Calculated properties

[DLPNO-CCSD(T)/CBS//B3LYP-D4 plus ωB97M-V/SMD solvation] Si–H bond scission by HF2⁻(aq) in the Si(OSiH3)3–H cluster representing the native oxide of Si, 3 added explicit waters, c(etchant) = 1 mol/L, along the associative path (remark: this method missed its lab check; the change with temperature is unreliable): log10(k_Eyring/s⁻¹) per bond at 80 °C with 1 mol/L etchant = -2.1
[LC-ωPBE-D3(BJ)/SMD//B3LYP-D4] aqueous cleavage of the Sn-O bond of Sn(CH3)(OH)2-OSn(OH)2CH3 (a cluster model of a tin-oxo resist) by OH⁻, explicit solvation by 3 extra waters, 1 molar etchant, hydrolytic mechanism (remark: this method missed its lab check; the change with temperature is unreliable; rough, as its top isn't a saddle; the metal has fewer neighbors than in many solids, so may react far more easily than its film; the metal may hold too few waters; ωB97M-V's barriers on metals are below measured ones; forms with a further bridge, which can be much lower, were left out): log10(k_Eyring/s⁻¹) per bond at 80 °C with 1 mol/L etchant = 8.5
[LC-ωPBE-D3(BJ)/SMD//B3LYP-D4] aqueous oxidation of the Ge-Si bond of GeH2(SiH3)-SiH3 (a cluster model of SiGe) by peracetic acid with HF, 3 additional explicit water molecules, 1 M preassociated etchant, single-step oxidation (remark: this method missed its lab check; the change with temperature is unreliable; ωB97M-V's barriers for Ge and SiGe are far above those from measured etch rates): log10 of the Eyring rate constant per bond (s⁻¹) at 80 °C and 1 M preassociated etchant = -7.6
[ωB97M-V/C-PCM//B3LYP-D4] aqueous cleavage of the Si-N bond of Si(NH2)2-NH in the ring Si(NH2)2NH(SiH2NH) (a cluster model of silicon nitride) by F⁻, 3 added explicit waters, c(etchant) = 1 mol/L, along the associative path (remark: this method missed its lab check; the change with temperature is unreliable; ωB97M-V's Si-N barriers are far below those from measured etch rates): log10(k_Eyring/s⁻¹) per bond at 80 °C with 1 mol/L etchant = 2.6
[r²SCAN-D4/SMD//B3LYP-D4] the aqueous cleavage of the Ge-F bond of Ge(OH)3-F by OH⁻, 3 further explicit waters, etchant at 1 mol/L, associative path (remark: this method missed its lab check; the change with temperature is unreliable): log10(k_Eyring/s⁻¹) per bond at 80 °C with 1 mol/L etchant = 9.5
[PBE0-D3(BJ)/SMD//B3LYP-D4] the aqueous cleavage of the Si-H bond of SiH(SiH3)2-H (a cluster model of silicon) by water, 3 further explicit waters, in pure water, associative path (remark: this method missed its lab check; the change with temperature is unreliable): log10 of the Eyring rate constant per bond (s⁻¹) in pure water at 80 °C = -6.0, log10 of the Eyring rate constant per bond (s⁻¹) in pure water at 160 °C = -4.1
[ωB97M-V/C-PCM//B3LYP-D4] Si-Ge bond breaking by OH⁻(aq) in SiGe modeled as a SiH(GeH3)(OH)-GeH3 cluster, 3 added explicit waters, c(etchant) = 1 mol/L, along the associative path (remark: this method missed its lab check; the change with temperature is unreliable; ωB97M-V's barriers for Ge and SiGe are far above those from measured etch rates): log10(k_Eyring/s⁻¹) per bond at 80 °C with 1 mol/L etchant = 5.3
[PBE0-D3(BJ)/SMD//B3LYP-D4] reaction Si(OH)3-SiH3 + HF (Si-Si cleavage, aqueous, Si cluster model), 3 added explicit waters, c(etchant) = 1 mol/L, along the associative path (remark: this method missed its lab check; the change with temperature is unreliable): log10(k_Eyring/s⁻¹) per bond at 80 °C with 1 mol/L etchant = 0.6